Computed values

crystal & case & method & remark & H binding energy (positive if bound) relative to interstitial H 8.3 Å into Si$_{0.75}$Ge$_{0.25}$, Fermi level at the Si$_{0.75}$Ge$_{0.25}$ VBM [eV] & E$_b$ (positive = bound) vs. H_i at 8.3 Å depth in Si$_{0.75}$Ge$_{0.25}$, E$_F$ = (E$_V$ + E$_C$)/2 of Si$_{0.75}$Ge$_{0.25}$ [eV] & H trapping energy relative to the H interstitial 8.3 Å into Si$_{0.75}$Ge$_{0.25}$ (positive = bound), E$_F$ = E$_C$ of Si$_{0.75}$Ge$_{0.25}$ [eV] \\
\hline
N on Si's site with added H near the interface of SiO2 on Si0.75Ge0.25(001) strained to Si & at a depth of 2.4 Å in the Si$_{0.75}$Ge$_{0.25}$ from interface 1 & r²SCAN & one site in one model; includes a wider rearrangement of the stack; not checked against measurements & 1.53 & 1.74 & 1.35 \\